First-principles data

HSE06 hybrid DFT run on Bi4O4Se3 [Amm2] finished: calculated least direct gap = 1.63 eV
HSE06 hybrid DFT run on CaBiZnVO6 [Ama2] finished: calculated least direct gap = 4.29 eV
HSE06 hybrid DFT run on CsAgThTe3 [Cmcm] finished: calculated least direct gap = 1.98 eV, calculated band gap with spin-orbit coupling = 1.74 eV
HSE06 hybrid DFT run on Cs2NaYH6 [Fm-3m] finished: calculated least direct gap = 4.00 eV, calculated band gap with spin-orbit coupling = 3.92 eV